Task: estimate the rev-vdW-DF2//r2SCAN+rVV10 result for the reaction MoOF4 → MoOF3* + F* on bare Pt(111) slab (1.07 nm² periodic slab model) (remark: not checked against measurements; its electronic state is in doubt; the product is barely a minimum).
Answer: reaction energy (from the separated reactants to the adsorbed products) 0.49 eV

Q: What does r2SCAN+rVV10//rev-vdW-DF2 give for the reaction Ru(Me-amd)2(CO)* → Ru(Me-amd)2* + CO* on Ru(0001) (Me-amd: N,N'-dimethylacetamidinate) (remark: this method puts whole depositions too far uphill)?
A: The reaction energy (each species adsorbed separately) is -0.15 eV.

Task: estimate the rev-vdW-DF2 result for the reaction Ti(CH3CH(CH3)O)3(NH3)* → Ti(CH3CH(CH3)O)3* + NH3* on N/Ti-terminated TiN(100) (remark: this method puts whole depositions too far uphill).
Answer: reaction energy (each species adsorbed separately) 0.08 eV

Q: What does RPBE//rev-vdW-DF2 give for HCOOH(ads) → COOH(ads) + H(ads) on Mo(110) at a CH2CHCH2 precoverage of 2.7 nm⁻² (periodic surface cell of 1.12 square nanometres) (remark: not checked against measurements)?
A: The reaction energy (each species adsorbed separately) is -0.83 eV.

Task: estimate the r2SCAN+rVV10//rev-vdW-DF2 result for decomposition of adsorbed Al(C2H5)F2 to adsorbed AlF2 and adsorbed C2H5 on Al/Ir-terminated IrAl(110) (remark: this method puts whole depositions too far uphill).
Answer: reaction energy (each species adsorbed separately) -0.24 eV

Q: What does RPBE//rev-vdW-DF2 give for SiFN(CH3)2(ads) → SiN(CH3)2(ads) + F(ads) on NiSi(111) with mixed Ni/Si termination (remark: not checked against measurements; the surface itself rearranges)?
A: The reaction energy (each species adsorbed separately) is -0.37 eV.

Task: estimate the optB88-vdW//rev-vdW-DF2 result for the surface reaction TaBr5* + H* → TaBr4* + HBr* on the Al-terminated Al3Ta(110) surface (remark: this method puts whole depositions too far uphill).
Answer: reaction energy (each species adsorbed separately) 0.25 eV

Task: estimate the ωB97M-V//r2SCAN+rVV10 with a CCSD(T) cluster correction result for the reaction OH* + CF3C2H4SH → C3H4F3S* + H2O on amorphous SiO2 with 4.1 OH/nm² (1.45 nm² periodic slab model) (remark: not checked against measurements; one patch of a glass that a learned potential made; the slab has a lower form).
Answer: reaction energy (from the separated reactants to the adsorbed products) 0.18 eV, reaction energy (from the separated reactants to the separated products) 0.34 eV and desorption energy of the gaseous product 0.16 eV

Q: What does ωB97M-V//r2SCAN+rVV10 give for the reaction Ru(chd)(CO)3 → Ru(chd)(CO)2* + CO (Ru(chd)(CO)3 = tricarbonyl(1,3-cyclohexadiene)ruthenium) at a full inhibitor layer of acetic acid (bound by AcOH + NH2* → C2H3O2* + NH3; 4.3 per nm²), less one molecule per cell, on a-Si3N4 with 4.3 NH2/nm² and 4.3 NH/nm² (1.16 nm² periodic slab model) (remark: not checked against measurements; its edge-sharing tetrahedra may be unusually reactive; one patch of a glass that a learned potential made; the slab has a lower form)?
A: The reaction energy (from the separated reactants to the adsorbed products) is 0.03 eV and the reaction energy (from the separated reactants to the separated products) is 0.37 eV.

Task: estimate the r2SCAN+rVV10 result for the reaction [CH3O3S]* + Ru(tmm)(CO)3 → [CH3O3S]Ru(tmm)(CO)2* + CO (Ru(tmm)(CO)3 = tricarbonyl(trimethylenemethane)ruthenium) at a full inhibitor layer of methanesulfonic acid (bound by MeSO3H → CH3SO3* + ½ H2; 5.4 per nm²) on bare Cu(111) (1.48 nm² cell) (remark: not checked against measurements; the reference layer relaxed to a lower form).
Answer: reaction energy (from the separated reactants to the adsorbed products) 0.95 eV and reaction energy (from the separated reactants to the separated products) 1.12 eV

Task: estimate the optB88-vdW//rev-vdW-DF2 result for BH2OC(CH3)(CHC(CH3)(O))* → BHOC(CH3)(CHC(CH3)(O))* + H* on Rh(211) (remark: not checked against measurements; a bond is so stretched that an adsorbate may be little more than its pieces).
Answer: reaction energy (each species adsorbed separately) -0.18 eV

Q: What does rev-vdW-DF2 on r2SCAN+rVV10 geometries give for the reaction Si-N + H2 → Si-H + H-N of one molecule with one Si-N bond in amorphous SiBCN (hydrogen content 8 at.%, cell composition Si28B24N54C8H10) (at one 1.9 Å bond picked for a low product, with the attacked Si bonded to 3 N and 1 C, and the leaving N to 1 B and 2 Si at angles of 103° and 154° to the bond) (remark: the same calculation in r2SCAN+rVV10 missed its lab check on reaction energies; the glass is a bond-switching model; other bonds change too; this glass's gap and easiest reactions may be those of defects)?
A: The reaction energy (from the free gas and the empty glass, negative if favourable) is -1.52 eV.

Task: estimate the r2SCAN+rVV10//rev-vdW-DF2 result for the reaction SiHI2* → SiHI* + I* on Si-terminated ZrSi2(021) (axes c < a < b) (remark: not checked against measurements).
Answer: reaction energy (each species adsorbed separately) -1.00 eV

Task: estimate the PBE0-D3(BJ) on r2SCAN+rVV10 geometries result for the reaction Si-O + H2O → Si-OH + H-O of one molecule with one Si-O bond in amorphous Si2N2O (at one 1.67 Å bond picked for a low product, with the attacked Si bonded to 2 O and 2 N, and the leaving O to 2 Si at an angle of 89° to the bond) (remark: the same calculation in r2SCAN+rVV10 missed its lab check on reaction energies; a learned potential made the glass; other bonds change too).
Answer: reaction energy (from the free gas and the empty glass, negative if favourable) -0.92 eV

Q: What does r2SCAN+rVV10//rev-vdW-DF2 give for the decomposition of adsorbed Mo((CH3)3CNH2)(NH2) to adsorbed Mo(NH2) and (CH3)3CNH2 on the (001) surface of β-Mo2N terminated by molybdenum and nitrogen (remark: this method puts whole depositions too far uphill)?
A: The reaction energy (each species adsorbed separately) is -0.07 eV.

Task: estimate the RPBE//rev-vdW-DF2 result for the IrCl(CO)* → IrCl* + CO* step on the Si-terminated IrSi(011) surface, indexed with b < a < c (remark: this method puts whole depositions too far uphill).
Answer: reaction energy (each species adsorbed separately) 0.64 eV